Computed values

Task: estimate the WC result for InAlAg₂MgSr [C2/m, monoclinic] (remark: doubtful: it includes the strain energy of another functional's geometry).
Answer: mixing energy relative to SrMgAg₂In₂ and SrMgAg₂Al₂ in the P3̄m1 structure -1.749 meV per atom

Q: What does AM05 give for InAl₃Ag₄Mg₂Sr₂ [Cm, monoclinic] (remark: doubtful: it includes the strain energy of another functional's geometry)?
A: The mixing energy relative to SrMgAg₂In₂ and SrMgAg₂Al₂ in the P3̄m1 structure is 2.635 meV per atom.

Task: estimate the AM05 result for Sr2Mg2Ag4AlIn3 [Cm] (remark: doubtful: it includes the strain energy of another functional's geometry).
Answer: mixing energy relative to SrMgAg₂In₂ and SrMgAg₂Al₂ in the P3̄m1 structure 2.289 meV per atom